First-principles data

Formula; Case; Functional; Remark; Energy of the transition state less that on the clean surface, both relative to the gas [eV]
reaction Ni(tmeda)Cl2* → Ni(CH3N(CH2)CH2CH2N(CH3)CH3)Cl2* + H* on Ni/Si-terminated NiSi(111) precovered with 2.6 N(CH3)2 per nm²; 1.54 nm² cell, tmeda: tetramethylethylenediamine; r2SCAN+rVV10//rev-vdW-DF2; "the same calculation in rev-vdW-DF2 missed its lab check on clean surfaces' barriers; the barrier may be too low, as DFT didn't follow the whole path; may be bound too weakly, as this method favours another spin; it binds differently on the clean surface"; 1.08
H abstraction from HCOOH* forming COOH* and H* on Ru(101̄5) functionalized with 1.8 acac per nm²; 1.69 nm² cell, acac: acetylacetonate; RPBE//rev-vdW-DF2; "the clean surface was searched harder than the layer; the saddle is mainly another motion than the bond's breaking; the clean surface's value is doubtful; the clean surface's cell may differ in width"; 0.16
reaction RhCl₃* + B* → RhCl₂* + BCl* on Rh(111) precovered with 23.8 B per nm²; 1.01 nm² cell; rev-vdW-DF2; "this method missed its lab check on clean surfaces' barriers; the layer has a lower arrangement that the search missed; the barrier may be too high, as the path starts above the reactants' lowest state; the surface itself rearranges; the layer rearranges into a lower form than its reference; the clean surface's value is doubtful"; -0.46
reaction Mo((CH3)3CN)2(N(CH3)2)2* → Mo((CH3)3CN)2(N(CH3)2)* + N(CH3)2* on Si-terminated tetragonal MoSi2(112) precovered with 4.8 CH3 per nm²; 1.65 nm² cell; rev-vdW-DF2; "this method missed its lab check on clean surfaces' barriers; the surface itself rearranges; the layer rearranges into a higher form than its reference, and a lower one may exist; the clean surface was searched harder than the layer; it binds differently on the clean surface"; 4.02
reaction MoHCp(CO)3* + O* → MoH(cyclo[CCHCHCHCH])(CO)3* + OH* on Mo(110) precovered with 11.4 O per nm²; 1.75 nm² cell; optB88-vdW//rev-vdW-DF2; "the same calculation in rev-vdW-DF2 missed its lab check on clean surfaces' barriers; the layer has a lower arrangement that the search missed; the barrier may be far too high, as the path may not begin at the reactant's lowest pose; the layer rearranges into a higher form than its reference, and a lower one may exist; the clean surface's cell may differ in width"; 2.71
the reaction IrCp(CO)2* → Ir(CO)2* + (Cp)* on Ir(111) precovered with 7.4 O per nm²; 1.61 nm² cell; RPBE//rev-vdW-DF2; "the barrier may be far too high, as the path may not begin at the reactant's lowest pose; DFT didn't follow the whole path; it binds differently on the clean surface"; 2.33
dissociation of adsorbed RuO₄ into RuO₃* and O* on the Ru/Si-terminated (110) surface of CsCl-type RuSi at an O precoverage of 12.3 nm⁻²; 0.97 nm² cell; optB88-vdW//rev-vdW-DF2; "the same calculation in rev-vdW-DF2 missed its lab check on clean surfaces' barriers; the layer has a lower arrangement that the search missed; the barrier may be too high, as the path starts above the reactants' lowest state; the surface itself rearranges; the layer rearranges into a higher form than its reference, and a lower one may exist; the search may have missed a lower arrangement of the layer; may include a further rebuilding of the surface; an earlier saddle may be higher"; 0.21
reaction ScCp2Cl* → Sc(cyclo[CCHCHCHCH])CpCl* + H* on Al/Sc-terminated Al3Sc(111) precovered with 6.9 CH3 per nm²; 2.03 nm² cell; r2SCAN+rVV10//rev-vdW-DF2; "the same calculation in rev-vdW-DF2 missed its lab check on clean surfaces' barriers; the barrier may be far too high, as the path may not begin at the reactant's lowest pose; the surface itself rearranges; the layer rearranges into a higher form than its reference, and a lower one may exist; it binds differently on the clean surface"; 1.90
reaction Ru(tmm)(CO)3* → Ru(CO)3* + tmm* on Al-terminated RuAl(100) precovered with 3.1 CH3CH(CH2)CH3 per nm²; 1.61 nm² cell, tmm: trimethylenemethane; rev-vdW-DF2; "this method missed its lab check on clean surfaces' barriers; only an estimate, as no saddle converged; the clean surface's value is doubtful"; 3.14
reaction Ni(CH2CHCH2)(Cp)* → Ni(Cp)* + CH2CHCH2* on Al/Ni-terminated NiAl(110) precovered with 4.3 C2H5 per nm²; 0.94 nm² cell; optB88-vdW//rev-vdW-DF2; "the same calculation in rev-vdW-DF2 missed its lab check on clean surfaces' barriers; the layer rearranges into a higher form than its reference, and a lower one may exist; DFT didn't follow the whole path; the clean surface's value is doubtful; it binds differently on the clean surface"; 0.82
the reaction Al(CH3)2Cl* → Al(CH3)Cl* + CH3* on Al/Ir-terminated IrAl(110) precovered with 2.9 PF3 per nm²; 1.02 nm² cell; rev-vdW-DF2; "this method missed its lab check on clean surfaces' barriers; the saddle has no imaginary mode on a rigid slab; the clean surface's value is doubtful"; 0.32
the reaction Si3H8* → SiH3SiH2SiH2* + H* on Si-terminated C54-TiSi2(111) precovered with 3.9 (Cp) per nm²; 1.82 nm² cell; RPBE//rev-vdW-DF2; "the layer has a lower arrangement that the search missed; the barrier may be too high, as the path starts above the reactants' lowest state; the barrier may be too low, as DFT didn't follow the whole path; it binds differently on the clean surface; the clean surface's cell may differ in width"; 2.48